Computed values

r2SCAN meta-GGA run on Sc4ZrFe5 (P4/mmm), under 6 GPa (remark: doubtful: the run may have ended in a false, metastable or unconverged electronic or spin state) finished: DOS near E_F (about ±0.2 eV) = 0.752 states/eV per atom, DOS spin polarization near E_F = -48.53 %, maximum local spin moment = 2.316 μB
MACE-MPA-0 (machine-learned potential) run on FePd6Ir (P4/mmm) finished: frequency of the lowest Γ-point optical mode (negative values denote imaginary frequencies) = 99.22 cm-1
GGA-PBEsol run on Hf2TiVO8 (Pmm2), under 1.5 GPa finished: calculated electronic band gap = 0.00 eV
PET-OMat-S (machine-learned potential) run on In6GaAlN8 (P3m1) finished: bulk modulus = 132 GPa
DD-r2SCANH run on quartz-type GeO2, uniaxially strained by -1% along [0001] finished: calculated electronic band gap = 7.45 eV; vs expt.: unstrained GeO2 (hexagonal, quartz type, P3121): band gap 6.6 eV
r2SCAN meta-GGA run on FeI3 (R-3) finished: maximum local spin moment = 3.770 μB
SevenNet-l3i5 (machine-learned potential) run on Ti6C3N2 (C2/m) finished: ΔH_f = -1.24 eV/atom
mBEEF run on Ti2VS2Se4 (P3m1) finished: DOS near E_F (about ±0.2 eV) = 0.122 states/eV per atom, DOS spin polarization near E_F = 59.40 %, maximum local spin moment = 1.353 μB
HSE06 hybrid DFT run on Cd4Hg2SeSTe4 (C222), +1% biaxial strain parallel to (001), zero out-of-plane strain finished: ⟨d_NN⟩ = 2.738 angstrom, shortest Se–neighbor distance in the first coordination shell = 2.725 angstrom, maximum first-shell Se–neighbour separation r_max = 2.725 angstrom
GGA-PBEsol run on MgTiRh4Zn2 (I-4m2) finished: ΔH_f = -0.60 eV/atom
WC run on rock-salt CrC, biaxially strained by -3% in the (001) plane finished: magnetic moment = 0.00 μB per atom
r2SCAN meta-GGA run on Mg2BeZn2Te5 (I-4m2) finished: atomic volume = 29.2 Å³/atom
HSE06 hybrid DFT run on CaIn (Pm-3m), at the lattice parameters of CaLi finished: calculated electronic band gap = 0.00 eV
GGA-PBEsol run on Ba2AuO2I (R-3m) finished: frequency of the lowest Γ-point optical mode (negative values denote imaginary frequencies) = 41.95 cm-1, ε_∞ (isotropic average) = 4.199, isotropically averaged refractive index n(λ → ∞) = 2.049, Δn (n_e − n_o) = 0.044
HSE06 hybrid DFT run on Mn3GaVSe8 (R3m) (remark: doubtful) finished: calculated electronic band gap = 0.00 eV
GGA-PBEsol run on CuPN2 (I-42d), biaxially strained by -0.8% in the (100) plane finished: E_strained − E_unstrained = 1.472 meV atom⁻¹, average in-plane stress (σ_xx + σ_yy)/2 (tensile > 0) = -2.571 GPa
r2SCAN+rVV10 run on SnAsSe (Pnna), at the lattice parameters of GeAsSe finished: hole effective mass (harmonic mean over directions) = 0.452 m_0
GFN1-xTB (tight binding) run on InAl4PAs4 (R3m) finished: atomic volume = 22.5 Å³/atom
GGA-PBEsol run on GaAl3N3Sb (Cm) finished: atomic volume = 15.6 Å³/atom
N12 run on Pb2SnHg2S5 (R3m) (remark: doubtful: it includes the strain energy of another functional's geometry) finished: ΔH_f = -0.20 eV/atom
EV93 run on Cd6S5Te (R3), uniaxially strained by +1% along [1-100] finished: calculated smallest direct gap = 1.562 eV
rVV10 run on C6H6BrNO (P2_1) finished: lattice parameter b = 8.882 angstrom, lattice constant c = 9.072 angstrom, density = 1.993 g/cm3, ⟨d_NN⟩ = 1.190 angstrom, cell angle beta (conventional cell) = 91.17 °
GGA-PBEsol run on Ni5Au2Sb (I4/mmm) finished: calculated electronic band gap = 0.00 eV
DFT-LDA run on Hf3Ti3GeSi2 (P-62m) finished: ΔH_f = -0.78 eV/atom